crystal, symmetry, functional, volume [Å³/atom]
Cd7Sc, Cmcm, DFT (r2SCAN), 21.4